Computed values

compound & case & method & remark & result \\
\hline
InGaZnO$_{4}$ quenched into the amorphous state at 270 K ps⁻¹ & Ga atom (neighbours O at 1.80, 1.81 and 1.84 Å; H at 1.70 Å; nearest metal Zn at 3.02 Å; 1.7 Å from the defect) at an O vacancy holding one H (charge -1; as H on metal; the missing O was bonded to 1 In, 1 Ga and 2 Zn; nearest metals Ga at 1.9 Å, Zn at 2.1 Å, In at 2.3 Å, Ga at 2.4 Å and Zn at 2.5 Å) & HSE06 on r2SCAN geometries & such values missed their lab check; a learned potential made the glass; metals trap two of the electrons, and in HSE06 such forms are almost never as stable as charge +1 & quadrupole coupling C_Q of ⁷¹Ga 16.2 MHz; field-gradient asymmetry η 0.84 \\
alpha-cristobalite SiO$_{2}$(101) with 4.9 surface Si-H sites/nm² & reaction Ru(tmm)(CO)3 → Ru(tmm)(CO)2* + CO (Ru(tmm)(CO)3 = tricarbonyl(trimethylenemethane)ruthenium), cell footprint 1.63 nm², gas pressure set to 10 Pa & transition-state theory on ωB97M-V//r2SCAN+rVV10 & r2SCAN+rVV10 missed its lab check on sticking probabilities; a higher saddle may lie on the way & log10 of the net rate per site in s⁻¹, ignoring competing reactions (150 °C) -14.3; log10 of the net rate per site in s⁻¹, ignoring competing reactions (250 °C) -11.4; log10 of the net rate per site in s⁻¹, ignoring competing reactions (350 °C) -9.4; log10 of the net rate per site in s⁻¹, ignoring competing reactions (450 °C) -8.0 \\